DFT results

Within r2SCAN, Zr2Ti2C3 in C2/m is found to have a room-temperature resistivity of 23.0 μΩ cm.